Simulation summary

Formula, Functional, Remark, Energy per atom to add monolayer 1 from the unstrained bulk metal (negative if it wets) [eV], Energy per atom to add monolayer 2 from the unstrained bulk metal [eV], Energy per atom to add monolayer 3 from the unstrained bulk metal [eV], "Change in surface energy from the first monolayer, against the bulk metal [J/m²]", Binding energy per atom of the first monolayer against free atoms (positive if bound) [eV], Energy per atom to bury the first monolayer under the substrate's top layer [eV]
pseudomorphic rhenium on gold (100), rev-vdW-DF2, the same calculation in r2SCAN+rVV10 missed its lab check on wetting, 2.69, -0.91, 0.77, 5.04, 5.39, -1.18